Calculated properties

gaseous InCl(OtBu), name: (tert-butoxo)chloroindium
functional: binary-encounter-Bethe (BEB) theory on G0W0 levels//ωB97X-D3(BJ)
remark: this method missed its lab check
σ_max (total electron-impact ionization): 21.2 Å²